Calculated properties

## reaction AlH2(Cp)* → AlH(Cp)* + H* on Al/Cu-terminated η2-CuAl(001) (axes b < c < a)
optB88-vdW//rev-vdW-DF2 results
remark: this method puts whole depositions too far uphill
ΔE_r (each adsorbed species calculated separately): 0.17 eV

## amorphous ZrO2 network, reaction Zr-O + CH3OH → Zr-OCH3 + H-O of one molecule with one Zr-O bond, attack on Zr bonded to 6 O, cleaving one typical 2.13 Å bond to O that links 3 Zr, at 110° and 143° to that bond
r2SCAN+rVV10 results
remark: this method missed its lab check on reaction energies; a learned potential made the glass; other bonds change too; the search is unsure in glasses with a metal; the molecule splits at another bond first; the attacked bond doesn't fully break
ΔE_rxn (vs. free molecule + empty glass, negative = favourable): 2.08 eV

## SiH2I2(ads) → SiHI2(ads) + H(ads) on Si-terminated PtSi(011), axes b < a < c, at an F precoverage of 5.1 nm⁻², 1.58 nm² surface supercell
r2SCAN+rVV10//rev-vdW-DF2 results
remark: not checked against measurements; it may split as it lands
ΔE_r (each adsorbed species calculated separately): -0.12 eV

## reaction HfCpCl3* → Hf(cyclo[CCHCHCHCH])Cl3* + H* on Hf/N-terminated HfN(100)
RPBE//rev-vdW-DF2 results
remark: this method puts whole depositions too far uphill
ΔE_r (each adsorbed species calculated separately): -0.53 eV

## hydrogenated amorphous silicon, with 10% H (modelled as H12Si108), reaction Si-H + HBr → Si-Br + H2 of one molecule with one Si-H bond, lowest found in a search over such bonds
r2SCAN+rVV10 results
remark: this method missed its lab check on reaction energies; a learned potential made the glass; some cells of the glass have a lower form
reaction energy ΔE (from the isolated molecule and bare glass, byproduct released as gas, negative if favorable): -0.99 eV

## α-cristobalite SiO2(101) surface with 4.9 single silanol groups/nm², reaction O-AlEt2* + N2H4 → O-AlEt(NHNH2)* + C2H6 (co-reactant's ligand exchange; following O-H* + AlEt3 → O-AlEt2* + C2H6; the grafted Al is bonded to one O and one OH of the surface), 1.63 nm² surface cell
rev-vdW-DF2//r2SCAN+rVV10 results
remark: not checked against measurements
ΔE_rxn (separated reactants → separated products): -0.63 eV
overall reaction energy at the most favourable site found (isolated reactants → isolated products): -1.57 eV
ΔE (separated reactants → adsorbed products, before desorption): -0.88 eV
gaseous product desorption energy: 0.25 eV

## F-terminated Ge(110) with one F per top-layer Ge atom, etch step (*Ge)GeF3 + Br2(g) → *GeBr + GeBrF3(g) (Br2 breaking the last Ge-Ge back bond; once the site has reacted with 2 F2), surface unit cell of 1.36 nm²
rev-vdW-DF2//r2SCAN+rVV10 results
remark: not checked against measurements
ΔE_rxn (separated reactants → separated products): -2.08 eV

## cyclo[C(CHCHO)CHCHCHCH]* + O* → cyclo[C(CHCO)CHCHCHCH]* + OH* on Rh(100)
rev-vdW-DF2 results
remark: not checked against measurements
ΔE_r (each adsorbed species calculated separately): -0.06 eV

## breakup of surface-bound CCHCHC into adsorbed CHCHC and a C adatom on the (0001) face of ruthenium already carrying 9.8 oxygen atoms per square nanometer, 1.02 nm² surface supercell
r2SCAN+rVV10//rev-vdW-DF2 results
remark: not checked against measurements
ΔE_r (each adsorbed species calculated separately): 1.17 eV

## amorphous HfSiO4 network, reaction Si-O + NH3 → Si-NH2 + H-O of one molecule with one Si-O bond, at one 1.59 Å bond between the attacked Si (bonded to 4 O) and the leaving O (bonded to 1 Si and 1 Hf, bond angle 117°), selected for its low transition state
r2SCAN+rVV10 results
remark: this method missed its lab check on reaction energies; a learned potential made the glass; other bonds change too; the search is unsure in glasses with a metal; the attacked bond doesn't fully break
ΔE_rxn (vs. free molecule + empty glass, negative = favourable): -0.33 eV

## amorphous Hf2Si2O5N2 network, reaction Hf-O + NH3 → Hf-NH2 + H-O of one molecule with one Hf-O bond, at one 1.89 Å bond picked as typical, with the attacked Hf bonded to 3 O and 2 N, and the leaving O to 1 Si and 1 Hf at an angle of 157° to the bond
r2SCAN on r2SCAN+rVV10 geometries results
remark: the same calculation in r2SCAN+rVV10 missed its lab check on reaction energies; a learned potential made the glass; the search is unsure in glasses with a metal; the attacked bond doesn't fully break
ΔE_rxn (vs. free molecule + empty glass, negative = favourable): 1.41 eV

## the reaction MoCl5* + SiI3* → MoCl4* + SiClI3* on Mo/Si-terminated tetragonal MoSi2(110)
r2SCAN+rVV10//rev-vdW-DF2 results
remark: this method puts whole depositions too far uphill
ΔE_r (each adsorbed species calculated separately): -0.04 eV

## elementary step AlH(CH3)2* → Al(CH3)2* + H* on RuAl(100) (Al termination) with CH3 pre-adsorbed at 6.5 per nm², 1.07 nm² surface supercell
optB88-vdW//rev-vdW-DF2 results
remark: this method puts whole depositions too far uphill; the layer rearranges into a higher form than its reference, and a lower one may exist; an adsorbed state may be short-lived
ΔE_r (each adsorbed species calculated separately): 0.61 eV

## the reaction SiH3CH3* → CH3* + SiH3* on Ni/Si-terminated NiSi(010) (axes b < a < c)
rev-vdW-DF2 results
remark: not checked against measurements; a pose with a barely broken bond is lower
ΔE_r (each adsorbed species calculated separately): -0.47 eV

## HCOOH* + Br* → HCOO* + HBr* step on the (111) surface of Mo
r2SCAN+rVV10//rev-vdW-DF2 results
remark: not checked against measurements
ΔE_r (each adsorbed species calculated separately): 1.60 eV

## Co(PF3)4* fragmentation step giving Co(PF3)3* + PF3* on a CoSi2(110) slab with an Co/Si mixed termination
rev-vdW-DF2 results
remark: this method puts whole depositions too far uphill
ΔE_r (each adsorbed species calculated separately): -2.90 eV